Simulation summary

ZnSrC (C2/m) / r²SCAN / volume per atom: 22.2 Å^3/atom
Ta7Li3O19 (P6_3/m) / r²SCAN / volume per atom: 11.6 Å^3/atom